{"compound": "TiNb₄S₄(001) surface", "space_group": "C2/m, #12", "method": "PET-MAD", "ΔE_ads of undissociated H₂ (relaxed and computed with an ML potential) [eV]": -0.16}
{"compound": "Pd30Zn4As", "space_group": "Amm2", "system": "(100) surface", "method": "PET-MAD", "ΔE_ads of undissociated H₂ (relaxed and computed with an ML potential) [eV]": -0.38}
{"compound": "SnO₂(100) surface", "space_group": "Pbcn, #60", "method": "PET-MAD", "ΔE_ads of undissociated H₂ (relaxed and computed with an ML potential) [eV]": -0.11}
{"compound": "LaWO₄(010) surface", "space_group": "Cmc2₁, #36", "method": "PET-MAD", "ΔE_ads of undissociated H₂ (relaxed and computed with an ML potential) [eV]": -0.10}
{"compound": "Co₄Ge₃Sb₆Se₃(022̄1) surface", "space_group": "R3̄, #148", "method": "PET-MAD", "ΔE_ads of undissociated H₂ (relaxed and computed with an ML potential) [eV]": -0.45}
{"compound": "ZnMn₃Sc₈O₁₆(001) surface", "space_group": "P4̄m2, #115", "method": "PET-MAD", "ΔE_ads of undissociated H₂ (relaxed and computed with an ML potential) [eV]": -0.07}
{"compound": "Ba₂MnO₃(101̄) surface", "space_group": "C2/c, #15", "method": "PET-MAD", "ΔE_ads of undissociated H₂ (relaxed and computed with an ML potential) [eV]": -0.63}
{"compound": "CoGa₂(311) surface", "space_group": "Fddd, #70", "method": "PET-MAD", "ΔE_ads of undissociated H₂ (relaxed and computed with an ML potential) [eV]": -0.34}
{"compound": "Sc3TiTa4C8", "space_group": "R-3m", "system": "(01-12) surface", "method": "PET-MAD", "ΔE_ads of undissociated H₂ (relaxed and computed with an ML potential) [eV]": -0.11}
{"compound": "Sc₇VO₁₂(111) surface", "space_group": "C2/c, #15", "method": "PET-MAD", "ΔE_ads of undissociated H₂ (relaxed and computed with an ML potential) [eV]": -0.16}